DFT results

| Compound | Space group | System | Theory | Result |
|---|---|---|---|---|
| VRu3 | Pmm2, No. 25 | - | MACE-MPA-0 (machine-learned potential) | mean atomic volume 13.8 Å3/atom |
| MoPt3 | Pmmn, No. 59 | +1.6% equibiaxial strain in (100), other strain components zero | PET-OMat-S (machine-learned potential) | total energy per atom referenced to zero strain 13.71 meV atom⁻¹; mean in-plane stress (negative in compression) 8.496 GPa |
| ordered ZnS0.6Se0.2Te0.2 | Imm2, No. 44 | - | DFT (PBEsol) | calculated band gap Eg 1.03 eV |
| Zr3AlC2N2 | P3m1, No. 156 | - | SG4 | density of electronic states g(E) within roughly 0.2 eV on either side of the Fermi level 0.238 states/eV per atom |